{"compound": "SbS", "space_group": "C2/m", "method": "optB86b-vdW", "density ρ [g/cm^3]": 4.88, "formation energy ΔE_cp relative to the most competing phases [meV/atom]": 114, "density of states at the Fermi level [per eV per atom]": 0.13}
{"compound": "potassium niobium sulfide (KNbS₂)", "space_group": "P6₃/mmc", "method": "r2SCAN+rVV10", "density ρ [g/cm^3]": 4.09, "formation energy ΔE_cp relative to the most competing phases [meV/atom]": 5, "E_coh [eV/atom]": 4.88}
{"compound": "intermetallic CaZnAl₃", "space_group": "I4mm", "method": "r2SCAN", "density ρ [g/cm^3]": 3.14, "formation energy ΔE_cp relative to the most competing phases [meV/atom]": -23, "E_coh [eV/atom]": 3.18, "density of states at the Fermi level [per eV per atom]": 0.21}
{"compound": "hafnium manganese arsenide (HfMnAs)", "space_group": "Pnma", "method": "r2SCAN", "density ρ [g/cm^3]": 10.71, "formation energy ΔE_cp relative to the most competing phases [meV/atom]": 5, "E_coh [eV/atom]": 4.92, "density of states at the Fermi level [per eV per atom]": 0.56}
{"compound": "hafnium zirconium nitride (HfZr₂N)", "space_group": "Cmc2₁", "method": "r2SCAN", "density ρ [g/cm^3]": 8.69, "formation energy ΔE_cp relative to the most competing phases [meV/atom]": 16, "E_coh [eV/atom]": 6.66, "density of states at the Fermi level [per eV per atom]": 0.61}
{"compound": "Lu3MgC", "space_group": "Pm-3m", "method": "r2SCAN", "density ρ [g/cm^3]": 8.28, "formation energy ΔE_cp relative to the most competing phases [meV/atom]": -8, "E_coh [eV/atom]": 4.78, "density of states at the Fermi level [per eV per atom]": 0.49}
{"compound": "cubic perovskite CsPbF₃", "method": "r2SCAN+rVV10", "density ρ [g/cm^3]": 5.96, "formation energy ΔE_cp relative to the most competing phases [meV/atom]": 22, "E_coh [eV/atom]": 4.03, "lab value": "density = 6 g/cm³"}
{"compound": "intermetallic Li₂Cu₃", "space_group": "P-1", "method": "r2SCAN+rVV10", "density ρ [g/cm^3]": 5.22, "formation energy ΔE_cp relative to the most competing phases [meV/atom]": 15, "E_coh [eV/atom]": 3.12, "density of states at the Fermi level [per eV per atom]": 0.30}
{"compound": "intermetallic CoZnGa₂", "space_group": "P4₂/mnm", "method": "r2SCAN", "density ρ [g/cm^3]": 7.27, "formation energy ΔE_cp relative to the most competing phases [meV/atom]": -4, "E_coh [eV/atom]": 3.14, "density of states at the Fermi level [per eV per atom]": 0.22}
{"compound": "niobium rhodium phosphide (NbRhP)", "space_group": "Pnma", "method": "r2SCAN+rVV10", "density ρ [g/cm^3]": 8.91, "formation energy ΔE_cp relative to the most competing phases [meV/atom]": -68, "E_coh [eV/atom]": 6.37, "density of states at the Fermi level [per eV per atom]": 0.59}
{"compound": "intermetallic LaZrPd₆", "space_group": "P4/mmm", "method": "r2SCAN", "density ρ [g/cm^3]": 10.46, "formation energy ΔE_cp relative to the most competing phases [meV/atom]": 5, "E_coh [eV/atom]": 5.10, "density of states at the Fermi level [per eV per atom]": 0.20}
{"compound": "intermetallic ThNiSn", "space_group": "F-43m", "method": "r2SCAN+rVV10", "density ρ [g/cm^3]": 9.74, "formation energy ΔE_cp relative to the most competing phases [meV/atom]": -93, "E_coh [eV/atom]": 5.64}
{"compound": "lanthanum yttrium titanium oxide (La₃YTi₄O₁₄)", "space_group": "R-3m", "method": "r2SCAN", "density ρ [g/cm^3]": 5.53, "formation energy ΔE_cp relative to the most competing phases [meV/atom]": 50, "E_coh [eV/atom]": 6.98}
{"compound": "LaCCl", "space_group": "C2/m", "method": "r2SCAN", "density ρ [g/cm^3]": 4.29, "formation energy ΔE_cp relative to the most competing phases [meV/atom]": 20, "E_coh [eV/atom]": 5.80, "density of states at the Fermi level [per eV per atom]": 0.36}
{"compound": "intermetallic LaCuIn", "space_group": "P-62m", "method": "r2SCAN+rVV10", "density ρ [g/cm^3]": 7.59, "formation energy ΔE_cp relative to the most competing phases [meV/atom]": 3, "E_coh [eV/atom]": 4.13, "density of states at the Fermi level [per eV per atom]": 0.55}
{"compound": "magnesium rhodium phosphide (MgRhP)", "space_group": "P2₁/c", "method": "r2SCAN+rVV10", "density ρ [g/cm^3]": 5.81, "formation energy ΔE_cp relative to the most competing phases [meV/atom]": 55, "E_coh [eV/atom]": 4.50, "density of states at the Fermi level [per eV per atom]": 0.21}